First-principles data

Crystal & Symmetry & System & Functional & Remark & WF [eV] \\
\hline
SrGa$_{5}$ & No. 191 & (11-20) surface plane, 6.8 Å film & r2SCAN+SOC & - & 3.55 \\
tetragonal CePdAl$_{3}$ & - & (100) surface plane, 10.6 Å film & r2SCAN+D3(BJ) & - & 4.09 \\
IrIn$_{3}$ & No. 63 & (001) surface plane, 8.7 Å film & HSE & - & 3.86 \\
AuCuIn & I4/mmm & (001) surface, 20.4 Å film & HSE & doubtful & 4.20 \\
LaPtPdIn & - & (10-10) film, about 8 Å thick, with Lu for the outermost La & rev-vdW-DF2 & - & 4.05 \\
Ti3RuZn2 & - & (101) film, about 9 Å thick ({310} on the underlying cubic axes), with Nb for the outermost Ti & WC & - & 3.64 \\
Hf$_{2}$Ga$_{5}$ & No. 127 & (100) surface plane, 9.3 Å film & GGA-PBEsol & - & 4.01 \\
Mg$_{2}$ScCu & No. 139 & (100) surface plane, 6.7 Å film & GGA-PBEsol & - & 3.49 \\
LiVSi$_{2}$O$_{6}$ pyroxene & - & (110) surface plane, 12.5 Å film & GGA-PBEsol & - & 4.18 \\
SrIrNiZn & R3m & (11-20) surface, 6.3 Å film & GGA-PBEsol & - & 3.86 \\
Sc2Pt4AlSi & Amm2 & (010) surface, 3.5 Å film & r²SCAN & - & 3.54 \\
BaMgAu$_{2}$Al$_{2}$ & No. 164 & (11-20) surface plane, 6.7 Å film & mBEEF & - & 3.77 \\
Ta$_{6}$Nb$_{5}$ & No. 12 & (100) surface plane, 5.9 Å film & HSE & - & 3.53 \\
NbWS$_{2}$Te$_{2}$ & - & neutral tungsten vacancy in a sheet, 36-atom cell & SOGGA & - & 4.95 \\
TaRu$_{3}$ & No. 194 & (0001) surface plane, 8.7 Å film & vdW-DF-cx & - & 4.74 \\
VIr$_{8}$ & - & (110) film, about 11 Å thick ({100} on the underlying cubic axes), with Rh for the outermost Ir & LDA & - & 5.22 \\